{"formula": "Si at the Mo(110)/TaN(0001) coincidence interface with N-terminated WC-type TaN", "case": "Γ = 1/1.05 atoms/nm², 15:14 interface supercell, twisted by 0.4°, TaN lattice strained 1.4% and -0.7%", "xc": "DFT-r2SCAN", "remark": "this method missed its lab check; an idealized interface, with no sites tried inside the TaN; the fracture surfaces are metastable", "Rice-Wang change in work of separation per solute atom, solute on the TaN fracture surface (negative if embrittling) [eV]": -0.95, "segregation-induced change in W_sep per unit area (solute staying on the TaN fracture surface) [J/m^2]": -0.14}
{"formula": "HfSiO4", "sg": "I41/amd", "case": "Ti on Hf's site, charge -1, spin 1/2, about D2d symmetry, nucleus: Ti with 8 O at 2.12 to 2.27 Å, part of the defect and with the most spin", "xc": "PBEsol on HSE06 geometries", "remark": "not checked against measurements", "e²qQ/h of ⁴⁷Ti [MHz]": 75.0}
{"formula": "4H-SiC", "case": "point defect Auᵢ, 4H, q = +1, without phonon-carrier scattering, isotropic average", "xc": "r2SCAN + T-matrix and Boltzmann transport", "remark": "this method missed its lab check on dopants that give free carriers; the defect's scattering is probably a little low; rough, as it's largely extrapolated to long waves; rough, as a distortion around the defect is nearly unstable; its structure depends on the supercell's size", "phonon heat conductivity for 1 × 10²¹ defects per cubic centimeter at room temperature [W m-1 K-1]": 20.7}
{"formula": "elementary step CH₃CH₂C(O)CHCCCH* + * → CH₂CH₂C(O)CHCCCH* + H* on Ir(100)", "xc": "rev-vdW-DF2", "remark": "not checked against measurements", "reaction energy with each species adsorbed separately [eV]": -0.40}